compound, functional, result
F-43m CdSe(110) on F-43m ScNiBi(110), r2SCAN+rVV10, work per unit area to separate the interface into two free surfaces 1.50 J/m2; shortest interatomic distance across the interface 2.42 Å; interfacial dipole shift 0.464 eV
β-K2SO4(010) deposited on half-Heusler NbFeSb(110), r2SCAN+rVV10, work per unit area to separate the interface into two free surfaces 0.793 J/m2; shortest interatomic distance across the interface 2.16 Å; interfacial dipole shift -1.53 eV
cubic Mo3Si(110) deposited on rhombohedral Ni3Se2(01-12), r2SCAN+rVV10, work per unit area to separate the interface into two free surfaces 3.63 J/m2; shortest interatomic distance across the interface 2.39 Å; work function of Mo3Si minus that of Ni3Se2 -0.983 eV
rhombohedral Zr3O(10-11) deposited on α-Pt2Si(112), r2SCAN+rVV10, work per unit area to separate the interface into two free surfaces 4.30 J/m2; shortest interatomic distance across the interface 2.59 Å; work function of Zr3O minus that of Pt2Si -2.29 eV